DFT results

CrB-type CaSi(001) slab, 9.7 Å thick film by optB88-vdW -> E_vac − EF 3.71 eV
Ag2CuSn(100) slab [Pmn21], 9.5 Å thick film by PBE -> E_vac − EF 4.45 eV
B1 CdO(110) slab, 5.1 Å thick film by PBEsol -> E_vac − EF 4.88 eV
delafossite CuInO2 [R-3m], (10-10) surface, 5.8 Å film by PBE -> E_vac − EF 5.55 eV
OSn, In_Sn in a sheet, x_In = 25% by MS2 (remark: doubtful) -> E_vac − EF 4.77 eV
CdInLiNi(110) slab [F-43m], 6.8 Å thick film by PW91 -> E_vac − EF 3.79 eV
CCr2NNb2(110) slab [P4mm], 8.6 Å thick film by PBE (remark: doubtful) -> E_vac − EF 4.00 eV
FeNiB2 [Pmn21], (100) surface, 4.6 Å film by PBE (remark: doubtful) -> E_vac − EF 5.07 eV